At the DFT (PBE) level, C2MoSi [P-4m2] shows an ab-plane ρ × λ of 7.605 10⁻¹⁶ Ω m², an out-of-plane (c-axis) ρλ product of 9.285 10⁻¹⁶ Ω m², a Hill shear modulus of 67.08 GPa, a Young's modulus (Voigt–Reuss–Hill average) of 181.4 GPa, a stiffness matrix element C11 of 319.8 GPa and a stiffness matrix element C12 of 105.0 GPa.
According to DFT (PBEsol), MoNb [P4/mmm] (with the lattice vectors of NbRh) has an ab-plane ρ × λ of 4.154 10⁻¹⁶ Ω m² and an out-of-plane (c-axis) ρλ product of 4.799 10⁻¹⁶ Ω m².
According to DFT (PBE), NTaV [P3m1] has an ab-plane ρ × λ of 10.56 10⁻¹⁶ Ω m² and an out-of-plane (c-axis) ρλ product of 9.458 10⁻¹⁶ Ω m².
According to PBE+D3(BJ), 1T-TiTe2 [P-3m1] has an ab-plane ρ × λ of 15.77 10⁻¹⁶ Ω m² and an out-of-plane (c-axis) ρλ product of 46.62 10⁻¹⁶ Ω m².
At the DFT (PBE) level, TiMoN [R3m] shows an ab-plane ρ × λ of 11.60 10⁻¹⁶ Ω m² and an out-of-plane (c-axis) ρλ product of 11.27 10⁻¹⁶ Ω m².
At the DFT (PBEsol) level, Ga2PAs [R-3m] shows an ab-plane ρ × λ of 8.294 10⁻¹⁶ Ω m² and an out-of-plane (c-axis) ρλ product of 8.493 10⁻¹⁶ Ω m².
According to AM05, AgIn2 [R-3m] has an ab-plane ρ × λ of 7.035 10⁻¹⁶ Ω m² and an out-of-plane (c-axis) ρλ product of 8.354 10⁻¹⁶ Ω m².
According to DFT (PBE), Pt2Si [I4/mmm] has an ab-plane ρ × λ of 17.49 10⁻¹⁶ Ω m² and an out-of-plane (c-axis) ρλ product of 6.552 10⁻¹⁶ Ω m².
At the DFT (PBEsol) level, Mo2AsP [P-6m2] (on the lattice of Ta2AsP) shows an ab-plane ρ × λ of 13.54 10⁻¹⁶ Ω m² and an out-of-plane (c-axis) ρλ product of 9.325 10⁻¹⁶ Ω m².
According to DFT (PBEsol), IrNb [P4/mmm] has an ab-plane ρ × λ of 5.557 10⁻¹⁶ Ω m² and an out-of-plane (c-axis) ρλ product of 6.005 10⁻¹⁶ Ω m².
According to DFT (PBEsol), CHfNTi [R3m] has an ab-plane ρ × λ of 9.628 10⁻¹⁶ Ω m² and an out-of-plane (c-axis) ρλ product of 9.301 10⁻¹⁶ Ω m².
According to DFT (PBE), NiAl [R-3m] (on the lattice of NiPt) has an ab-plane ρ × λ of 8.878 10⁻¹⁶ Ω m² and an out-of-plane (c-axis) ρλ product of 7.663 10⁻¹⁶ Ω m².
At the DFT (PBE) level, Mo2TaTi [P4/mmm] (with the lattice vectors of TiTaRu2) shows an ab-plane ρ × λ of 4.865 10⁻¹⁶ Ω m² and an out-of-plane (c-axis) ρλ product of 5.227 10⁻¹⁶ Ω m².
According to r2SCAN meta-GGA, AlB2-type MgB2 [P6/mmm] (at 9 GPa) has an ab-plane ρ × λ of 8.341 10⁻¹⁶ Ω m² and an out-of-plane (c-axis) ρλ product of 9.942 10⁻¹⁶ Ω m².
According to DFT (PBE), AgAlTi2 [P4/mmm] (with the lattice vectors of Ti2RuAl) has an ab-plane ρ × λ of 10.69 10⁻¹⁶ Ω m² and an out-of-plane (c-axis) ρλ product of 24.55 10⁻¹⁶ Ω m².
According to DFT (PBE), ordered Ta0.5Nb0.5C [R-3m] has an ab-plane ρ × λ of 7.517 10⁻¹⁶ Ω m² and an out-of-plane (c-axis) ρλ product of 8.967 10⁻¹⁶ Ω m².
According to DFT (PBE), tetragonal CsO2 (at a pressure of 0.5 GPa) has an ab-plane ρ × λ of 24.39 10⁻¹⁶ Ω m² and an out-of-plane (c-axis) ρλ product of 8.512 10⁻¹⁶ Ω m².
At the DFT (PBEsol) level, hexagonal NiSe [P6_3/mmc] shows an ab-plane ρ × λ of 10.88 10⁻¹⁶ Ω m² and an out-of-plane (c-axis) ρλ product of 5.815 10⁻¹⁶ Ω m².
According to DFT (PBEsol), NiRu [R-3m] has an ab-plane ρ × λ of 4.444 10⁻¹⁶ Ω m² and an out-of-plane (c-axis) ρλ product of 4.996 10⁻¹⁶ Ω m².
According to DFT (PBE), C2Ta [P6/mmm] has an ab-plane ρ × λ of 4.676 10⁻¹⁶ Ω m² and an out-of-plane (c-axis) ρλ product of 4.423 10⁻¹⁶ Ω m².
According to DFT (PBE), C2NbSi [P3m1] has an ab-plane ρ × λ of 12.40 10⁻¹⁶ Ω m² and an out-of-plane (c-axis) ρλ product of 8.213 10⁻¹⁶ Ω m².
At the PBE+D3(BJ) level, ClSc [R-3m] shows an ab-plane ρ × λ of 15.46 10⁻¹⁶ Ω m² and an out-of-plane (c-axis) ρλ product of 47.83 10⁻¹⁶ Ω m².
At the DFT (PBE) level, IrMo [R-3m] shows an ab-plane ρ × λ of 4.867 10⁻¹⁶ Ω m² and an out-of-plane (c-axis) ρλ product of 7.150 10⁻¹⁶ Ω m².
At the DFT (PBE) level, Ga2Cu [P-3m1] (on the lattice of Al2Cu) shows an ab-plane ρ × λ of 7.209 10⁻¹⁶ Ω m² and an out-of-plane (c-axis) ρλ product of 12.02 10⁻¹⁶ Ω m².
According to DFT (PBE), ZrCd [P4/nmm] has an ab-plane ρ × λ of 11.59 10⁻¹⁶ Ω m² and an out-of-plane (c-axis) ρλ product of 16.35 10⁻¹⁶ Ω m².
According to vdW-DF-cx, BiI2 [I4/mmm] has an ab-plane ρ × λ of 15.43 10⁻¹⁶ Ω m² and an out-of-plane (c-axis) ρλ product of 27.12 10⁻¹⁶ Ω m².
At the DFT (PBE) level, COVW [R3m] shows an ab-plane ρ × λ of 7.482 10⁻¹⁶ Ω m² and an out-of-plane (c-axis) ρλ product of 88.68 10⁻¹⁶ Ω m².
According to DFT (PBE), gamma-CuTi (at a pressure of 6 GPa) has an ab-plane ρ × λ of 9.491 10⁻¹⁶ Ω m² and an out-of-plane (c-axis) ρλ product of 13.81 10⁻¹⁶ Ω m².
According to PBE+D3(BJ), hcp Tl (at a pressure of 4.5 GPa) has an ab-plane ρ × λ of 10.94 10⁻¹⁶ Ω m² and an out-of-plane (c-axis) ρλ product of 7.852 10⁻¹⁶ Ω m².
At the DFT (PBE) level, nickeline (NiAs) [P63/mmc] (at 5 GPa) shows an ab-plane ρ × λ of 8.467 10⁻¹⁶ Ω m² and an out-of-plane (c-axis) ρλ product of 7.886 10⁻¹⁶ Ω m².
According to r2SCAN meta-GGA, PW [P-6m2] has an ab-plane ρ × λ of 12.28 10⁻¹⁶ Ω m² and an out-of-plane (c-axis) ρλ product of 8.328 10⁻¹⁶ Ω m².
According to DFT (PBEsol), CCrTi [R3m] has an ab-plane ρ × λ of 10.89 10⁻¹⁶ Ω m² and an out-of-plane (c-axis) ρλ product of 11.73 10⁻¹⁶ Ω m².